Within r2SCAN+rVV10, (Al, V)-codoped t-ZrO₂ (P42/nmc) with dopants on 3.12% and 3.12% of cation sites, respectively (stress-free, one quasi-random Zr30AlVO64 cell) (remark: not checked against measurements) is found to have a mean optical permittivity of 5.10.
A C atom (in C9H24N3O3Zr; bonded to 2 H, N and C; one of 2 alike) of the adsorbed product of the step O-Zr(NEtMe)3* + O3 → O-Zr(NEtMe)2(NMeCHMe-OOOH)* (earlier: Zr(NEtMe)4 binds at O-H and loses NEtMe as HNEtMe) on α-cristobalite SiO₂(101) with 4.9 Q³ silanols/nm² (coverage 0.61 per nm²) was studied in HSE06 ΔSCF on r2SCAN+rVV10 geometries (remark: its lab check passed, but had no case like this; the product may have lower forms), where its core-level C 1s binding energy (from the vacuum level of the adsorbate-free surface, calibrated to one measured line) equals 290.74 eV.
An O atom (neighbours Ga at 1.78 Å (which has 4 O), In at 2.14 Å (4 O), In at 2.16 Å (6 O); 2.72 Å from the defect) at an O vacancy holding one H (charge -1; as H on metal; the missing O was bonded to 3 Ga; nearest metals Ga at 1.6 Å, In at 2.2 Å, Ga at 2.3 Å, Ga at 2.9 Å and Ga at 3.4 Å) in amorphous In-Ga oxide (In:Ga = 1:2) was studied in r2SCAN (remark: such values missed their lab check; a learned potential made the glass; metals trap two of the electrons, and in HSE06 such forms are almost never as stable as charge +1), where its quadrupole coupling C_Q of ¹⁷O equals 4.31 MHz and its field-gradient asymmetry η equals 0.83.
Within r2SCAN+rVV10 with HSE06 band edges, the point defect Mg_{Sb} in monoclinic BiSbTe₃ [#10] (an ordered alloy) (remark: this method missed its lab check) is found to have a highest stable charge of 0.00 e and a lowest stable charge of -1 e.
The reaction Si-H + HCl → Si-Cl + H2 of one molecule with one Si-H bond in a-Si:H with 10 at.% H (H₁₂Si₁₀₈ model) (mean over 3 typical bonds) was studied in r2SCAN+rVV10 (remark: barely checked against measurements; a learned potential made the glass; some cells of the glass have a lower form; probably about 0.2 eV too low, to judge by coupled cluster on molecules), where its transition-state energy (relative to the free gas and the empty glass) equals 1.29 eV.
the reaction (CH3)2NNH2* → N(CH3)2* + NH2* on Ir(111) precovered with 1.9 (MeCp) per nm² (1.61 nm² cell) was studied in harmonic transition-state theory on rev-vdW-DF2 (remark: this method missed its lab check on clean surfaces' barriers; any barrier to entering the layer is left out; may be too fast, as any rise to the separated fragments isn't counted), where its log10 of the reaction probability per collision from the gas (300 °C, if the layer doesn't block it) equals 0.0.
the SiO₂/Si(001) interface with a Si dangling bond backed by two Si and one O (model 3) (0.7 Å into the Si from interface 2, total charge -1, reaction: Si-H + H in a bond of the channel → bare Si + H2) was studied in HISS (remark: one path at one site in one model; the bonds that change differ from those named; the same calculation in HSE06 missed its lab check), where its energy of the initial state relative to the neutral dangling bond alone, H2 in the gas and an electron at the conduction edge of Si equals -0.04 eV.
Within RPBE on r2SCAN+rVV10 geometries, a shorted capacitor of wurtzite AlN (0001) between Ru(0001) electrodes (8 cation planes thick, hcp Ru strained to fit the film, abrupt single-domain model, with 2/3 N added for each outermost cation at its top interface) (remark: not checked against measurements; such voltages were far off in lab checks, mostly with the wrong sign) is found to have a built-in voltage (top electron barrier minus bottom, at zero displacement field) of -0.65 V.
An O atom (bonded to 2 In and 2 Zn; 2.92 Å from the defect) (the lower in coupling of 2 such) at an O vacancy (charge +2; the missing O was bonded to 2 In and 2 Zn; nearest metals Zn at 2.3 Å, Zn at 2.3 Å, In at 2.7 Å, In at 3.0 Å and Zn at 3.0 Å) in amorphous In-Zn-O with In:Zn = 1:2 was studied in LAK on r2SCAN geometries (remark: such values missed their lab check; a learned potential made the glass), where its quadrupole coupling C_Q of ¹⁷O equals -2.71 MHz.
(EtCp)2Ru/Pd(111), bare surface (coverage 0.95 per nm², intact) was studied in vdW-DF2 (remark: partly dissociated, with a bond stretched by over 18%), where its shortest bond from adsorbate Ru to surface Pd equals 2.70 Å.
Within HSE06 on r2SCAN geometries, an O atom (bonded to 2 Ga and 1 Zn; 3.12 Å from the defect) at an O vacancy (charge 0; the missing O was bonded to 2 Ga and 1 Zn; nearest metals Ga at 1.2 Å, Ga at 1.5 Å, Zn at 2.7 Å, Ga at 3.5 Å and Zn at 3.6 Å) in amorphous Ga-Zn-O with Ga:Zn = 2:1 (remark: such values missed their lab check; a learned potential made the glass; includes a lasting rearrangement of the glass) is found to have a quadrupole coupling C_Q of ¹⁷O of 7.04 MHz.
The reaction Co* + F* + CH4(g) → Co(CH3)* + HF(g) at a top Co atom (originally bonded to 5 F) on CoF₂(110) surface (1.25 nm² cell) was studied in HSE06-D3(BJ)//r2SCAN+rVV10 (remark: not checked against measurements), where its reaction energy of the ligand's uptake equals 2.26 eV.